Calculations on Hf(OMe)4 adsorbed on α-cristobalite SiO2(101) with 2.4 OSiMe3 and 2.4 OH per nm² (undissociated, 0.61 molecules/nm²) with HSE06-D3//r2SCAN+rVV10 (remark: not checked against measurements; one of several forms of this termination; counts from the monomer, though the vapour can be largely dimers) yield a ΔE$_{ads}$ (negative means binding) of -0.91 eV.